Simulation summary

Sc₂Ti₂O₅S₂ (space group I4/mmm, No. 139)
functional: r2SCAN shifted to the HSE06 gap
calculated blueshift of the absorption onset from the bandgap: 1.14 eV
direct absorption onset at α = 10 μm⁻¹: 3.11 eV
α_direct at λ = 589 nm: 0.26 per μm
theoretical maximum power conversion efficiency of a 0.5 μm thick solar cell from direct absorption: 11.3 %

La8NiSn2 (space group C2/m)
functional: r²SCAN
stiffness coefficient c44: 15.3 GPa
stiffness coefficient c55: 18.1 GPa
stiffness coefficient c66: 18.9 GPa
stiffness coefficient c15: -4.7 GPa
stiffness coefficient c25: 0.6 GPa
stiffness coefficient c35: -6.7 GPa